Simulation summary

When triclinic In2O(PO4) (P-1) is calculated with HSE06, the calculated band gap is 3.35 eV.

When KNa2Au3Te3 (R-3c) is calculated with HSE06, the calculated band gap is 0.00 eV.

We ran HSE06 on monoclinic PbGeTe2 (Cm) and found that its calculated band gap is 1.06 eV.

When hexagonal Ir2ZrGa (P6_3/mmc) is calculated with GGA-PBE, the calculated band gap is 0.00 eV.

When tetragonal RbCrTe (P4/nmm) is calculated with r2SCAN+rVV10, the calculated band gap is 0.36 eV.

We ran r2SCAN+rVV10 on monoclinic AgCuGeTe3 (Cc) and found that its calculated band gap is 0.00 eV.

When trigonal LiMgAlF6 (P312) is calculated with HSE06, the calculated band gap is 10.29 eV.

When hexagonal RbMgVO4 (P6_3) is calculated with HSE06, the calculated band gap is 5.48 eV.

Experiment gives RuTe2 (phase not stated) a band gap of 0.25 eV. When marcasite-type ruthenium ditelluride (Pnnm) is calculated with HSE06, the calculated band gap is 1.09 eV.

We ran an optimally tuned hybrid with spin-orbit coupling on KLiMoO4 (P63) and found that its calculated band gap is 7.74 eV.

We ran GGA-PBE on hexagonal Sc3Hf3CoGa2 (P-62m) and found that its calculated band gap is 0.00 eV.

When hexagonal KCaLaH6 (P-6) is calculated with HSE06, the calculated band gap is 4.09 eV.

When tetragonal Rb2PtI2Br4 (I4/mmm) is calculated with HSE06, the calculated band gap is 1.39 eV.

We ran HSE06 on monoclinic PbBi2O4Br2 (C2/c) and found that its calculated band gap is 0.69 eV.

We ran HSE06 on LiRuF4 (Cmmm) and found that its calculated band gap is 2.70 eV.

Measurements on AgBiTe2 (rocksalt (B1), Fm-3m) find a band gap of 0.3 eV. We ran HSEsol on trigonal AgBiTe2 (silver bismuth ditelluride) (P3_221) and found that its calculated band gap is 0.62 eV.